Calculated properties

| formula | symmetry | case | method | remark | result |
|---|---|---|---|---|---|
| HfTiAuCu | P4mm | (110) surface, d_slab = 11.6 Å | r2SCAN | - | work function 4.4 eV |
| Ca5Ge3H | Fmmm | bismuth at the germanium position (Bi_Ge) (9-fold site), 1-in-12 replacement | HISS | - | DOS within ~0.4 eV of EF 0.350 states/eV per atom |
| Mg2Ir2Si | P4/mbm | (100) surface, d_slab = 9.1 Å | r2SCAN | - | work function 4.0 eV |
| Zr4SnC2Sb | P-6m2 | (11-20) surface, d_slab = 5.1 Å | PBEsol | - | work function 3.6 eV |
| NiAs-type titanium monoselenide | - | lead at the titanium position (Pb_Ti), 1-in-18 replacement | r2SCAN | - | DOS within ~0.4 eV of EF 0.738 states/eV per atom |
| Al2BAs3 | - | (010) surface slab, ~11 Å thick, indexed on the ordered crystal's axes, outermost As replaced by Sb | mBEEF | - | DOS within ~0.2 eV of EF 0.090 states/eV per atom |
| Ra2YOsO6 | Fm-3m | barium at the radium position (Ba_Ra), 1-in-8 replacement | PBEsol | not the ground state; doubtful: the moment doesn't fit the electron count, so bands are partly filled on this k-mesh | DOS within ~0.4 eV of EF 0.291 states/eV per atom; near-EF spin polarization 37.39 %; total spin moment per cell 11.06 μB; largest local magnetic moment (spin contribution) 1.367 μB |
| fluorite-type PtSn2 | - | (110) surface, d_slab = 11.4 Å | LDA | - | work function 4.7 eV |